First-principles data

revPBE gives CuCoAl2 in P4/mmm (remark: without LO-TO splitting) a highest phonon wavenumber at q = 0 (without LO–TO splitting) of 348 cm^-1.
PBE predicts that SrFCl in P4/nmm (fixed BaFCl cell) (remark: without LO-TO splitting) has a highest phonon wavenumber at q = 0 (without LO–TO splitting) of 257 cm^-1.
SevenNet-l3i5 (machine-learned potential) predicts that Ru3Co3Al2 in P-6m2 (remark: without LO-TO splitting) has a highest phonon wavenumber at q = 0 (without LO–TO splitting) of 319 cm^-1.
PBE gives HfSnO4 in Cmmm (-1.5% uniaxial strain along [010], other dimensions held) (remark: without LO-TO splitting) a highest phonon wavenumber at q = 0 (without LO–TO splitting) of 760 cm^-1.